Task: estimate the r²SCAN result for tungsten replacing magnesium in orthorhombic Mg1 O2 Zn1 (Pmc2_1, No. 26) (an ordered alloy) (remark: this charge state isn't settled).
Answer: W–O nearest-neighbour bond length for charge 0 1.84 Å and W displacement from the ideal lattice site, charge state 0 0.39 Å

Q: What does HSE give for interstitial W in cubic Sc2O3 (Ia-3)?
A: The W–O nearest-neighbour bond length for charge +6 is 1.88 Å, the W–O nearest-neighbour bond length for charge +5 is 1.93 Å, the W–O nearest-neighbour bond length for charge +4 is 1.97 Å, the W–O nearest-neighbour bond length for charge +3 is 2.07 Å, the W–O nearest-neighbour bond length for charge +2 is 2.10 Å and the W–O nearest-neighbour bond length for charge +1 is 2.15 Å.

Task: estimate the HSE result for the tungsten interstitial in monoclinic HfO2.
Answer: W–O nearest-neighbour bond length for charge -1 2.11 Å and W–O nearest-neighbour bond length for charge -2 2.12 Å